r²SCAN+rVV10 with HSE06 band edges predicts that P63/mmc AuSn(10-10) on P3121 BaZnO2(10-10) (remark: this method failed a lab check: a barrier's change between two metals on one substrate) has a barrier height ΦBn of 1.35 eV and a barrier height ΦBp of 2.63 eV. r²SCAN+rVV10 predicts that the Pnma Cd2GeAs4 (100)/F-43m GaP (111)B interface has a work of separation of 1.10 J/m^2, a smallest cross-interface atomic separation of 2.34 Å and an interface dipole potential step ΔV of 0.53 eV. r2SCAN gives the β-Ga2O3 (001)–Cu3Se2 interface a γ_int of 1.52 J/m^2. HSE06 gives I-42d CuInTe2(110) on I-42d CdSnAs2(110) (remark: not checked against measurements) a valence band offset ΔEv (positive if lower in CdSnAs2) of 0.18 eV and a conduction band offset ΔEc (positive if lower in CdSnAs2) of 0.82 eV.